Computed values

According to PBEsol, hexagonal LiO [P63/mmc] (+1.6% uniaxial strain along [11-20]) has an energy relative to the unstrained cell of 0.936 meV/atom and a uniaxial stress, positive in tension of 2.264 GPa.